DFT results

A Se dopant on a N site in ordered Ga0.125Al0.875N (space group Cm) (chemically ordered alloy, 4b position with a first shell of 3 Al and 1 Ga at a mean radius of 1.90 Å) was studied in DD-RSH-CAM, where its distance from the Se atom to its nearest neighbour, Al (charge +1) equals 2.27 Å, its displacement of the Se atom from the lattice site (charge +1) equals 0.07 Å, its distance from the Se atom to its nearest neighbour, Al (charge 0) equals 2.28 Å, its displacement of the Se atom from the lattice site (charge 0) equals 0.16 Å, its distance from the Se atom to its nearest neighbour, Al (charge -1) equals 2.28 Å and its displacement of the Se atom from the lattice site (charge -1) equals 0.22 Å.